Calculated properties

We ran dielectric-dependent range-separated hybrid r2SCAN on free-standing monolayer WSi2N4 (remark: such values missed their lab check) and found that its E_VBM − E_vac is -5.79 eV.